With GGA-PBEsol, we obtain for Sr<sub>4</sub>Hf<sub>3</sub>RuO<sub>12</sub> (P4/mmm, tetragonal) a net magnetic moment μ of 0.07 μ_B/atom. With r2SCAN+rVV10, we obtain for Mg2MnCl6 (C2/m) (spins alternating (010) planes) a net magnetic moment μ of 0.00 μ_B/atom. Calculations on FePt2Ni (P4/mmm) (+6.75% shear strain between [110] and [001]) with r2SCAN+SOC yield a net magnetic moment μ of 1.26 μ_B/atom. With GGA-PBEsol, we obtain for MgMn<sub>4</sub>SeTe<sub>4</sub> (R3m, rhombohedral) a net magnetic moment μ of 1.95 μ_B/atom. Calculations on CsVCl<sub>3</sub> (P6<sub>3</sub>/mmc, hexagonal) (ε<sub>biax</sub> = +0.5% in the (0001) plane) with r²SCAN (remark: doubtful: the run may have ended in a false, metastable or unconverged electronic or spin state) yield a net magnetic moment μ of 0.45 μ_B/atom. With HSE, we obtain for Ta<sub>3</sub>Co<sub>2</sub>Mo<sub>4</sub> (P-3m1, trigonal) (cell parameters taken from Ta<sub>3</sub>W<sub>2</sub>Mo<sub>4</sub>) a net magnetic moment μ of 0.52 μ_B/atom. With LDA, we obtain for PuSe<sub>2</sub> (P4/nmm, tetragonal) (ε<sub>biax</sub> = +1.5% in the (001) plane) a net magnetic moment μ of 1.64 μ_B/atom. Calculations on Mn<sub>4</sub>GaGe<sub>3</sub> (R3, rhombohedral) (ε<sub>biax</sub> = +1.2% in the (10-10) plane) with GGA-PBEsol yield a net magnetic moment μ of 0.85 μ_B/atom. Calculations on ScHfCoZn (P4mm, tetragonal) (ferromagnetically ordered) with vdW-DF-cx (remark: doubtful) yield a net magnetic moment μ of 0.05 μ_B/atom. With r²SCAN, we obtain for BaCo6As2 (P4/mmm) a net magnetic moment μ of 1.08 μ_B/atom. With r²SCAN, we obtain for L12 Ni<sub>3</sub>Al ([111] axis strained by +1.6%, remaining dimensions unchanged) a net magnetic moment μ of 0.22 μ_B/atom. When unstrained Ni3Al (Pm-3m) is measured, the saturation moment per atom is 0.0563 μB (magnetization measurement). With rev-vdW-DF2, we obtain for Hf<sub>2</sub>VS<sub>4</sub>Te<sub>2</sub> (P3m1, trigonal) a net magnetic moment μ of 0.13 μ_B/atom.